DFT results

| compound | space group | method | V/N [A^3/atom] |
|---|---|---|---|
| Bi4LiS7 | Cm, monoclinic | r²SCAN+rVV10 | 23.8 |
| As4IrNi3S4 | P1, triclinic | OFR2 | 15.4 |